Simulation summary

[HSE06 on r²SCAN geometries] Ge (germanium) (#227), ordered Si-for-Ge substitution (1 per 32 Ge sites), charge-neutral Ge₃₁Si cell with I4̄3m symmetry, under [111] uniaxial tensile stress, remaining stresses zero (remark: on a coarse k-mesh that may miss the band edges): HOMO–LUMO gap at the maximum r2SCAN stress (zero if the dopant introduces carriers) = 0.00 eV
[DFT (r2SCAN)] SnO2 (P42/mnm), cleavage on the (101) plane, rutile-type structure, cut between atomic planes 1.03 Å apart, with O outermost on both sides (remark: on a k-mesh that may miss the band edges): theoretical band-gap energy at an unrelaxed cleavage opening of 0.15 Å = 1.56 eV, theoretical band-gap energy at an unrelaxed cleavage opening of 0.3 Å = 1.34 eV, theoretical band-gap energy at an unrelaxed cleavage opening of 0.45 Å = 1.12 eV, theoretical band-gap energy at an unrelaxed cleavage opening of 0.6 Å = 0.93 eV, theoretical band-gap energy at an unrelaxed cleavage opening of 0.8 Å = 0.76 eV, theoretical band-gap energy at an unrelaxed cleavage opening of 1.05 Å = 0.65 eV